First-principles data

LDA gives Sn2SSeTe2 (Cm) (remark: doubtful: it includes the strain energy of another functional's geometry) a formation energy of -0.10 eV/atom.